Calculated properties

trigonal Fe₂K₂O₇Sb₂ (P3̄m1, #164) | PBE+U | net spin moment 0.00 μ_B/atom
tetragonal CMn₂Si₂Zr₂ (I4/mmm, #139) | HSE06 | net spin moment 1.07 μ_B/atom
rhombohedral AgCu₄Pt₂Ru (R3̄m, #166), +1.5% biaxial strain in the (11-20) plane, other dimensions held | PBEsol | net spin moment 0.25 μ_B/atom
HfFeMg4 (F-43m) | r²SCAN (remark: not the ground state) | net spin moment 0.14 μ_B/atom
Mg2Cu5O7 (Imm2) | r²SCAN | net spin moment 0.36 μ_B/atom
trigonal Fe₂Si (diiron silicide) (P3̄m1, #164), -1.6% uniaxial strain along [0001] | OFR2 | net spin moment 0.67 μ_B/atom
trigonal HfS₈Sn₂V (P3m1, #156), +0.5% biaxial strain in the (0001) plane | MVS | net spin moment 0.08 μ_B/atom
monoclinic Fe₂Ni₂Pt₃ (Cm, #8), -3% biaxial strain in the (010) plane | rMS-RPBEl | net spin moment 1.18 μ_B/atom
orthorhombic Cu₃NiO₆ (Cmmm, #65) | r²SCAN+rVV10 | net spin moment 0.41 μ_B/atom
rhombohedral AlCrF₆ (R3̄, #148) | LDA+U | net spin moment 0.38 μ_B/atom
tetragonal Co₃V (I4/mmm, #139), on the lattice of VPd3 | mBEEF (remark: doubtful: the run may have ended in a false, metastable or unconverged electronic or spin state) | net spin moment 1.65 μ_B/atom
rhombohedral AlFe₃N₄ (R3m, #160) | PBEsol (remark: doubtful) | net spin moment 0.03 μ_B/atom
tetragonal BiMn₂Pd₁₂Sb (I4/mmm, #139), spins ferromagnetic | r²SCAN | net spin moment 0.62 μ_B/atom
orthorhombic Br₃ClV (Pmn2₁, #31), at 1 GPa | r²SCAN+D3(BJ) | net spin moment 0.20 μ_B/atom
monoclinic CdMnSe₂ (Cm, #8), +1.6% biaxial strain in the (001) plane | PBE0 | net spin moment 0.00 μ_B/atom
tetragonal InPt₂Pu₂ (P4/mbm, #127) | HSE06 (remark: not the ground state) | net spin moment 2.05 μ_B/atom